Computed values

calcium manganese arsenide CaMn2As2 (space group P-3m1, #164) by HSE06 -> calculated E_gap 0.96 eV
Zr2Se3S3 (space group Pm) by HSE06+D3 -> calculated E_gap 1.12 eV
HgSbAsS4 (space group P1) by r²SCAN+rVV10 -> calculated E_gap 1.30 eV
strontium magnesium tungsten nitride SrMg2WN4 (space group I-42m, #121) by HSE06 -> calculated E_gap 4.06 eV
zinc beryllium chloride ZnBe2Cl6 (space group Ccce, #68) by HSE06 -> calculated E_gap 6.25 eV
Th3B2C3 (space group P2/m, #10) by r2SCAN -> calculated E_gap 0.00 eV
Y2CTe (space group R-3m, #166) by HSE06 -> calculated E_gap 0.00 eV
lithium copper titanium oxide LiCuTi2O3 (space group P4/mmm, #123) by r2SCAN -> calculated E_gap 0.00 eV